DFT results

Task: estimate the PBE+U result for monoclinic Cr6Na3O13 (C2/m).
Answer: lattice parameter a 14.64 Å, b lattice parameter 3.824 Å, unit cell dimension c 9.266 Å and angle β between the conventional lattice vectors a and c 100.4 degrees

Task: estimate the optB88-vdW result for tetragonal BiPbPd (I4mm) (under biaxial strain of +1.5% in the (001) plane, other dimensions fixed).
Answer: DOS at EF 0.443 states/eV per atom, Fermi-surface average of vF 8.261 10⁵ m/s, E_strained − E_unstrained 3.940 meV/atom and average of the two in-plane principal stresses (tension taken as positive) 1.524 GPa

Task: estimate the DFT (LDA) result for monoclinic SnTiS2Se2 (Pm).
Answer: electronic density of states near the Fermi level (within about 0.2 eV) 0.246 states/eV per atom

Task: estimate the DFT-r2SCAN result for rhombohedral GaInNAs (R3m).
Answer: mean atomic volume 18.9 Å³/atom